Calculated properties

Calculations on SiF₂N(CH₃)₂/δ-Ni₂Si(100) (Ni-terminated, axes b < a < c) with rev-vdW-DF2 yield a nearest surface Ni distance from adsorbate N of 2.02 Å, a nearest surface Ni distance from adsorbate Si of 2.21 Å, an intramolecular C–N bond length of the adsorbed species of 1.48 Å, an intramolecular N–Si bond length of the adsorbed species of 1.82 Å and an intramolecular Si–F bond length of the adsorbed species of 1.62 Å.